| compound | case | functional | initial-state Bader charge of Ge (no core hole) [e] | Bader charge on Ge in the core-hole state, including the charge of the hole [e] |
|---|---|---|---|---|
| pristine p(2×2)-reconstructed Ge(100) with buckled dimers | surface Ge atom (bonded to 3 Ge, and to S of the adsorbate; 0.6 Å below the adsorbate-free surface's top heavy atom) beside intact adsorbed EtSH, surface coverage 0.78 nm⁻² | r²SCAN on r²SCAN+rVV10 geometries | 0.14 | -0.08 |